* clean (100) surface of TiN, surface Ti atom (bonded to 5 N, and to N of the adsorbate; 0.2 Å above the adsorbate-free surface's top heavy atom) beside the adsorbed product of the step Hf(NEtMe)4 → Hf(NEtMe)3* + NEtMe*, surface coverage 0.86 nm⁻²: r²SCAN+rVV10 (remark: the product may have lower forms) shortest Ti–N bond length 2.09 Å, longest Ti-N bond distance 2.30 Å, titanium–nitrogen bond distance to the adsorbate 2.01 Å